Crystal & Symmetry & System & Method & Remark & Result \\
\hline
orthorhombic CaMg2Pt & Pnma & - & DFT (r2SCAN) & - & main component V_zz of the EFG tensor at Pt 15.7 ×10²¹ V/m²; electric field gradient asymmetry η at the platinum nucleus 0.42 \\
Ce2OsRhAs2O2 & P-4m2 & - & DFT (r2SCAN) & - & Ce magnetic moment 0.84 Bohr magnetons \\
orthorhombic Sr2CrO4 & Cmce & - & r2SCAN+U & - & energy above the ground-state hull 0.0 meV atom⁻¹; crystallographic density D_x 5.31 g cm⁻³ \\
PtHg2 & P4/mmm & - & DFT (r2SCAN) & - & main component V_zz of the EFG tensor at Pt -8.51 ×10²¹ V/m²; electric field gradient asymmetry η at the platinum nucleus 0.00; main component V_zz of the EFG tensor at Hg 48.6 ×10²¹ V/m²; electric field gradient asymmetry η at the mercury nucleus 0.51; Hg quadrupolar coupling magnitude 455 MHz; highest Hg NQR frequency 237 MHz \\
trigonal NiAu2Sb6 & P-31m & 197Au Mössbauer resonance & r2SCAN+rVV10 & - & ΔE_Q(Au) -0.41 mm/s; main component V_zz of the EFG tensor at Au -3.90 ×10²¹ V/m²; electric field gradient asymmetry η at the gold nucleus 0.00 \\
orthorhombic FeAlB & Pmma & - & DFT (r2SCAN) & - & bulk modulus K 189 GPa \\
hexagonal ordered MnSb0.5As0.5 & P-6m2 & - & r2SCAN+SOC & - & Mn orbital magnetic moment (spin quantization axis along c) 0.020 Bohr magnetons; Sb orbital magnetic moment (spin quantization axis along c) 0.016 Bohr magnetons; As orbital magnetic moment (spin quantization axis along c) 0.009 Bohr magnetons; orbital moment μ_L of Mn for spins parallel to the a axis 0.031 Bohr magnetons; orbital moment μ_L of Sb for spins parallel to the a axis 0.017 Bohr magnetons; orbital moment μ_L of As for spins parallel to the a axis 0.008 Bohr magnetons \\
triclinic ordered SrZr0.75Ti0.25O3 & P-1 & Al on the Zr site, 1b position, fractional coordinates 0, 0, 0.5, optimal growth conditions for forming the defect & r2SCAN with HSE06 band edges & further charges may be stable & defect formation energy E^f for a mid-gap Fermi level 0.27 eV \\
Zr6AuIn & P4/mmm & - & DFT (r2SCAN) & - & main component V_zz of the EFG tensor at Au -1.11 ×10²¹ V/m²; electric field gradient asymmetry η at the gold nucleus 0.00; Au quadrupolar coupling magnitude 14.7 MHz; highest Au NQR frequency 7.36 MHz \\
rhombohedral ordered Na0.5Li2.5Sn2 & R3m & hole carriers & r2SCAN+SOC & The undoped crystal's own electrons and holes change the coefficient by 10 μV/K or more up to 10²¹ per cm³ at 300 K, up to 10²¹ at 600 K and up to 10²¹ at 900 K, and the second set's often at heavier doping and lower temperature too. Those values, of which some even have their sign reversed, hang on the overlap, and on giving electrons and holes the same relaxation time. r2SCAN can close a real gap. HSE06 gives these bands no gap & Seebeck coefficient S at T = 900 K and doping concentration 1e+21 cm⁻³ -18 μV K⁻¹ \\
trigonal MgPtIrO6 & P-31c & - & r2SCAN+SOC & - & magnetocrystalline anisotropy constant 5.41 MJ/m³; E_MAE 3.4 meV per magnetic atom \\
tellurantimony (antimony telluride) & - & O on the Te site, Wyck. 3a, frac. coords. 0 0 0, most defect-favoring growth limit & r2SCAN+rVV10 with HSE06 band edges & further charges may be stable & formation energy at the VBM for charge state 0 1.35 eV; formation energy at the VBM for charge state -2 1.76 eV \\